First-principles data

We ran HSE06 on r2SCAN geometries on an O atom (of a hydroxyl; neighbours Ga at 1.94 Å (which has 4 O), Zn at 2.08 Å (4 O), Zn at 2.11 Å (4 O); H at 0.986 Å; 0.99 Å from the defect) at interstitial H (charge +1; as a hydroxyl; nearest metals Zn at 2.5 Å, Ga at 2.5 Å, Zn at 2.5 Å, Ga at 2.7 Å and Zn at 3.0 Å) in amorphous InGaZnO$_4$ with a low mass density of 5.53 g cm⁻³ (remark: such values missed their lab check; a learned potential made the glass) and found that its ¹⁷O quadrupolar coupling constant C_Q is -5.39 MHz and its η$_Q$ is 0.61.